Computed values

Crystal & Space group & Case & Method & Remark & Total energy minus that of the Cm configuration in which 42% of pairs are unlike [meV atom⁻¹] \\
\hline
monoclinic Nb3AsP2 & Cm & ordering with Cm symmetry, 50% of pairs unlike & PBE+D2 & doubtful: it includes the strain energy of another functional's geometry & -0.952 \\